Computed values

1. NbCrGe in Pnma: r2SCAN meta-GGA density of electronic states at ε<sub>F</sub> 0.24 per eV per atom
2. BaAu<sub>2</sub>Zn<sub>4</sub> in Pnma: r2SCAN meta-GGA density of electronic states at ε<sub>F</sub> 0.37 per eV per atom
3. La<sub>4</sub>Au<sub>3</sub>Sn in Pmm2: r2SCAN meta-GGA density of electronic states at ε<sub>F</sub> 0.86 per eV per atom
4. Tb<sub>12</sub>Re<sub>5</sub>C<sub>15</sub> in P-62m: r2SCAN meta-GGA density of electronic states at ε<sub>F</sub> 0.26 per eV per atom
5. YMgAgZn in F-43m: r2SCAN meta-GGA density of electronic states at ε<sub>F</sub> 0.45 per eV per atom
6. C40 tantalum digermanide: r2SCAN meta-GGA density of electronic states at ε<sub>F</sub> 0.39 per eV per atom
7. Sr4Rh9Ga5 in R-3m: r2SCAN meta-GGA density of electronic states at ε<sub>F</sub> 0.50 per eV per atom
8. VAg<sub>2</sub>Au<sub>8</sub> in P-1: r2SCAN meta-GGA density of electronic states at ε<sub>F</sub> 0.33 per eV per atom
9. AgSnSeS in P4mm: r2SCAN+rVV10 density of electronic states at ε<sub>F</sub> 0.30 per eV per atom
10. V<sub>2</sub>B<sub>3</sub> in Cmcm: r2SCAN meta-GGA density of electronic states at ε<sub>F</sub> 0.39 per eV per atom
11. MnAu<sub>8</sub>Ga<sub>2</sub> in P-1: r2SCAN meta-GGA density of electronic states at ε<sub>F</sub> 0.26 per eV per atom
12. ZrCoGa<sub>5</sub> in P4/mmm: r2SCAN meta-GGA density of electronic states at ε<sub>F</sub> 0.32 per eV per atom
13. PdAg<sub>3</sub>Zn<sub>4</sub> in Pmna: r2SCAN meta-GGA density of electronic states at ε<sub>F</sub> 0.26 per eV per atom
14. TlOsOBr<sub>4</sub> in C2/m: r2SCAN+rVV10 density of electronic states at ε<sub>F</sub> 0.36 per eV per atom
15. PtTe<sub>2</sub> (platinum ditelluride) in P-3m1: r2SCAN+rVV10 density of electronic states at ε<sub>F</sub> 0.40 per eV per atom
16. Mg<sub>5</sub>ZrPd<sub>4</sub> in P4/mmm: r2SCAN meta-GGA density of electronic states at ε<sub>F</sub> 0.41 per eV per atom